First-principles data

When a Cr–Au defect pair (Cr_i–Au_Si) in diamond cubic silicon in Fd-3m (charge 0, spin 3/2, about C3v symmetry, nucleus: Si with 4 Si at 2.36 Å, 6.07 Å from the atom with the most spin, mean of 6 alike) is calculated with r2SCAN on HSE06 geometries (remark: may be spin-contaminated; sensitive to the k-mesh; the isotropic part lacks core polarization), the isotropic hyperfine constant a(²⁹Si) is 6.34 MHz and the anisotropic part b of the silicon-29 hyperfine interaction (where A∥ = a + 2b) is 0.97 MHz. We ran DD-PBE0 on HSE06 geometries on a substitutional Be impurity at the Si site (Be_Si) in 4H-silicon carbide in P6_3mc (4H polytype, charge 0, spin 1, on the hexagonal site of Si, about Cs symmetry, nucleus: Si with 4 C at 1.87 to 1.89 Å, 1.87 Å from the atom with the most spin, mean of 2 alike) (remark: the isotropic part lacks core polarization) and found that its isotropic hyperfine constant a(²⁹Si) is 10.0 MHz and its anisotropic part b of the silicon-29 hyperfine interaction (where A∥ = a + 2b) is 0.20 MHz.